First-principles data

Within rev-vdW-DF2, Re₂Se₂Ta₅ (I4/mmm) is found to have a D_calc of 14.70 g/cm³, an E_hull (compound itself excluded from the hull) of 112 meV atom⁻¹ and a density of states at the Fermi energy of 0.75 per eV per atom.
Within DFT (r2SCAN), As₈Ni₄Zr₇ (Pm) is found to have a D_calc of 7.08 g/cm³, a cohesive energy of 5.33 eV per atom and a density of states at the Fermi energy of 0.416 per eV per atom.
Measurements on CdTe (F-43m) find a density of 5.86 g/cm³ (300 K) and a cohesive energy of 99 kcal/mol. CdTe (Pnnm) was studied in r2SCAN+rVV10, where its D_calc equals 5.87 g/cm³ and its cohesive energy equals 2.39 eV per atom.
BaTa2MoO6 (P-62m) was studied in DFT (r2SCAN), where its D_calc equals 7.88 g/cm³, its E_hull (compound itself excluded from the hull) equals 186 meV atom⁻¹ and its cohesive energy equals 6.80 eV per atom.